Calculated properties

PdY<sub>3</sub>Te<sub>2</sub> (C2/m, #12); r2SCAN+rVV10; 46 component of the elastic stiffness tensor in Voigt notation: 12.9 GPa
C<sub>10</sub>H<sub>4</sub>I<sub>2</sub>O<sub>3</sub> (P-1, #2); r2SCAN+rVV10; 45 component of the elastic stiffness tensor in Voigt notation: -1.1 GPa; 46 component of the elastic stiffness tensor in Voigt notation: -1.3 GPa; 56 component of the elastic stiffness tensor in Voigt notation: 2.1 GPa
AlGaAu<sub>2</sub>La (P4/nmm, #129); r²SCAN; 11 component of the elastic stiffness tensor in Voigt notation: 156 GPa; 12 component of the elastic stiffness tensor in Voigt notation: 54.5 GPa; 13 component of the elastic stiffness tensor in Voigt notation: 86.6 GPa; 33 component of the elastic stiffness tensor in Voigt notation: 141 GPa; 44 component of the elastic stiffness tensor in Voigt notation: 42.3 GPa; 66 component of the elastic stiffness tensor in Voigt notation: 27.8 GPa
Zn<sub>4</sub>Cu<sub>2</sub>Sc<sub>3</sub> (C2/m, #12); r²SCAN; 44 component of the elastic stiffness tensor in Voigt notation: 49.9 GPa; 55 component of the elastic stiffness tensor in Voigt notation: 51.9 GPa; 66 component of the elastic stiffness tensor in Voigt notation: 51.7 GPa; 15 component of the elastic stiffness tensor in Voigt notation: -18.2 GPa; 25 component of the elastic stiffness tensor in Voigt notation: -9.2 GPa; 35 component of the elastic stiffness tensor in Voigt notation: -12.5 GPa
BaFe2AsN2 (P21/m); r²SCAN (remark: elastically unstable); 44 component of the elastic stiffness tensor in Voigt notation: 2.8 GPa; 55 component of the elastic stiffness tensor in Voigt notation: 25.4 GPa; 66 component of the elastic stiffness tensor in Voigt notation: 3.7 GPa; 15 component of the elastic stiffness tensor in Voigt notation: 3.5 GPa; 25 component of the elastic stiffness tensor in Voigt notation: -7.6 GPa; 35 component of the elastic stiffness tensor in Voigt notation: 7.3 GPa
Zn<sub>2</sub>IrHf (Pmmn, #59); r²SCAN; 11 component of the elastic stiffness tensor in Voigt notation: 265 GPa; 12 component of the elastic stiffness tensor in Voigt notation: 134 GPa; 13 component of the elastic stiffness tensor in Voigt notation: 117 GPa; 22 component of the elastic stiffness tensor in Voigt notation: 250 GPa; 23 component of the elastic stiffness tensor in Voigt notation: 123 GPa; 33 component of the elastic stiffness tensor in Voigt notation: 177 GPa
NbZrHf<sub>2</sub>N<sub>4</sub> (P2/m, #10); r²SCAN; 46 component of the elastic stiffness tensor in Voigt notation: 60.8 GPa
VAlGaF<sub>6</sub> (P312, #149); r2SCAN+U; 11 component of the elastic stiffness tensor in Voigt notation: 93.1 GPa; 12 component of the elastic stiffness tensor in Voigt notation: 55.8 GPa; 13 component of the elastic stiffness tensor in Voigt notation: 27.4 GPa; 33 component of the elastic stiffness tensor in Voigt notation: 39.4 GPa; 44 component of the elastic stiffness tensor in Voigt notation: 10.0 GPa; 15 component of the elastic stiffness tensor in Voigt notation: 2.8 GPa
IrTi<sub>4</sub>Hf (C2/m, #12); r²SCAN; 46 component of the elastic stiffness tensor in Voigt notation: 9.9 GPa
K<sub>3</sub>ErSi<sub>3</sub>O<sub>10</sub>H<sub>2</sub> (Pnma, #62); r²SCAN; 44 component of the elastic stiffness tensor in Voigt notation: 17.1 GPa; 55 component of the elastic stiffness tensor in Voigt notation: 33.9 GPa; 66 component of the elastic stiffness tensor in Voigt notation: 33.4 GPa
AgCN (R3m, #160); r2SCAN+rVV10 (remark: elastically unstable); 11 component of the elastic stiffness tensor in Voigt notation: 22.4 GPa; 12 component of the elastic stiffness tensor in Voigt notation: 9.8 GPa; 13 component of the elastic stiffness tensor in Voigt notation: 20.2 GPa; 33 component of the elastic stiffness tensor in Voigt notation: 423 GPa; 44 component of the elastic stiffness tensor in Voigt notation: -0.8 GPa; 14 component of the elastic stiffness tensor in Voigt notation: -1.1 GPa
PdAgCaF<sub>6</sub> (C2/c, #15); r²SCAN; 11 component of the elastic stiffness tensor in Voigt notation: 84.3 GPa; 12 component of the elastic stiffness tensor in Voigt notation: 52.0 GPa; 13 component of the elastic stiffness tensor in Voigt notation: 36.1 GPa; 22 component of the elastic stiffness tensor in Voigt notation: 93.5 GPa; 23 component of the elastic stiffness tensor in Voigt notation: 37.8 GPa; 33 component of the elastic stiffness tensor in Voigt notation: 33.7 GPa